DFT results

compound	symmetry	functional	electron effective mass [mₑ]
Zr2MnK3Te6	C2/m	r2SCAN+rVV10	1.10
IrSrBa2O6	Fm-3m	DFT (r2SCAN)	1.10
Cs2RbSn2F7	C2/m	DFT (r2SCAN)	0.81
Co3NiTlO8	C2/m	r2SCAN+U	0.97
BaLiPO4	P63	DFT (r2SCAN)	0.59
Cd3CaF8	Pm-3m	DFT (r2SCAN)	0.47
CaP4O11	Cmce	DFT (r2SCAN)	0.60
C14H15N3O	P21	r2SCAN+rVV10	1.60
SnMn2F8	C2/m	r2SCAN+U	0.59
WO2IBr	Cc	r2SCAN+rVV10	0.45
InBiBa4O8	Cmmm	DFT (r2SCAN)	0.61
RuLiNaO3	C2/m	DFT (r2SCAN)	19.00
CaCr2O4	Pmmn	r2SCAN+U	3.40
Na3Cr2SbTe6	C2/m	r2SCAN+rVV10	0.55
VSnSrO5	C2/c	r2SCAN+U	4.40
CaLa2RhO6	P21/c	DFT (r2SCAN)	19.00
AgB4O6F	C2	DFT (r2SCAN)	0.70
Pu2YK3O9	P-3m1	DFT (r2SCAN)	18.00
C13H14Cl2N4OZn	P2/c	r2SCAN+rVV10	4.60
Ta2CrO5N	C2/m	r2SCAN+U	1.30
FeZnCa2Si4O12	C2	r2SCAN+U	0.44
MnCaNaBr5	C2/c	r2SCAN+U+rVV10	0.43
Mn2O4B	P21/c	r2SCAN+U	13.00
C6H8KNO4	C2/c	r2SCAN+rVV10	14.00